Calculated properties

PBEsol ΔSCF on r²SCAN geometries predicts that W at the Ga position (W_Ga) in zinc-blende GaP (charge -1, atom: P with 1 W at 2.33 Å and 3 Ga at 2.36 Å, 2.3 Å from the defect) (remark: such values missed their lab check, which had only other elements; one k-point can split like atoms by about 0.3 eV) has a core-level P 2p binding-energy shift (relative to the perfect crystal) of -0.46 eV.